Calculated properties

Q: What does DFT-HSE06 give for Li1 Sn1 (space group #10) (r2SCAN cell and atomic positions, with c > a > b)?
A: The Fermi velocity averaged over the Fermi surface is 13.0 ×10⁵ m/s.

Q: What does rev-vdW-DF2 give for the step in which adsorbed CH$_3$CH and adsorbed O react to give adsorbed CH$_2$CH and adsorbed OH on Pt(111) (remark: not checked against measurements)?
A: The reaction energy relative to isolated adsorbed species, without coadsorbate interactions is -0.21 eV.

Q: What does DLPNO-CCSD(T)/CBS//B3LYP-D4 plus ωB97M-V/SMD solvation give for the aqueous SiF$_3$-SnH$_3$ + OH⁻ reaction (Si–Sn cleavage, SiGeSn cluster model) (3 additional explicit H₂O, etchant at 1 mol L⁻¹, associative reaction path) (remark: this method missed its lab check)?
A: The Gibbs energy of the fourth intermediate relative to the separated reactants (with the bond broken and a new group on the center, 25 °C) is -60.1 kJ/mol, the relative Gibbs energy of TS5 (H transfer, 25 °C, separated reactants = 0) is -55.1 kJ mol⁻¹ and the Gibbs free energy of the product complex relative to the separated reactants at 25 °C is -161.5 kJ mol⁻¹.

Q: What does LAK on r2SCAN geometries give for a Zn atom (bonded to 4 O at 1.91 to 2.11 Å) in Ga-Zn-O in the amorphous phase (Ga:Zn at. ratio 2:1) (no defects, quench #2) (remark: such values missed their lab check; a learned potential made the glass)?
A: The ⁶⁷Zn quadrupolar coupling constant C_Q is 21.6 MHz.

Q: What does DFT-r2SCAN give for interstitial H in amorphous In-Ga-Zn oxide (In:Ga:Zn = 3:2:1) (charge -1, as a hydroxyl whose O is bonded to Zn at 2.06 Å, Ga at 2.11 Å, In at 2.49 Å, with the next O 1.96 Å from H) (remark: a learned potential made the glass; this method's wavenumbers just missed their lab check)?
A: The O-H stretching frequency in the harmonic approximation is 3608 cm-1, the oxygen–hydrogen bond length is 0.970 Å and the Bader charge on H is 0.57 e.

Q: What does scalar-relativistic r2SCAN give for an isolated system of one neutral neon atom and one neutral palladium atom (lowest-energy state found, μ > 0 for Pd(δ+) polarity)?
A: The dipole moment with the atoms 1.8 Å apart is -0.58 D, the dipole moment with the atoms 2 Å apart is -0.50 D, the dipole moment with the atoms 2.2 Å apart is -0.43 D, the dipole moment with the atoms 2.4 Å apart is -0.34 D and the dipole moment with the atoms 2.6 Å apart is -0.26 D.

Task: estimate the rev-vdW-DF2 result for HNEtMe adsorbed on bare cubic TaN(100), distorted (coverage 0.65 per nm², intact) (remark: the same calculation in r2SCAN+rVV10 missed its lab check; the thin slab distorts; the surface is metastable, as it has a lower form).
Answer: ΔE$_{ads}$ (negative means binding) -1.43 eV

Task: estimate the DFT-r2SCAN result for an interstitial O2 molecule in amorphous In2O3 (charge -1, as a superoxide ion, with O bonded to In at 2.26 Å, In at 2.40 Å, and O bonded to In at 2.34 Å, In at 2.48 Å) (remark: a learned potential made the glass).
Answer: bond distance R_O–O 1.314 Å, wavenumber of the highest harmonic normal mode of the defect in a frozen host 1196 cm-1 and average net Bader charge on that O -0.41 e